{"compound": "BaSrPdHg", "space_group": "F-43m, cubic", "method": "r²SCAN+rVV10", "density [g/cm³]": 7.45, "energy above competing phases [meV/atom]": 103, "cohesive energy [eV/atom]": 2.83, "states at Fermi level [per eV per atom]": 0.71}